DFT results

Crystal & Symmetry & Method & Mass density [g/cc] & Formation energy with respect to competing phases [meV per atom] & Cohesive energy [eV per atom] \\
\hline
rhombohedral Li$_2$Ca$_2$MgO$_4$ & R-3m & r2SCAN & 3.08 & 181 & 4.84 \\
tetragonal SiOBr$_2$ & I-4 & r2SCAN & 2.70 & 34 & 4.22 \\